Simulation summary

Compound, Symmetry, Functional, Bulk modulus [GPa], measured
GeS2 (germanium disulphide), Fdd2, r2SCAN, 13, GeS2 (amorphous): bulk modulus 13.5 GPa
Zr2NbGe2, P4/mbm, r2SCAN, 150, -